a free-standing (011) slab of antipolar orthorhombic (Pbca) Hf0.5Zr0.5O2 with 8 cation layers (indices based on a 10.0 × 5.2 × 5.1 Å unit cell, layered Hf/Zr ordering, 3 adsorbed H2O per face, 73 Å² surface cell) was studied in LDA on r2SCAN+rVV10 geometries (remark: not checked against measurements), where its relative energy (references: bulk monoclinic P21/c and free H2O, 0 K) equals 169.9 meV per cation and its ΔE_bulk of the parent phase relative to the m-phase (P21/c) equals 26.8 meV per cation.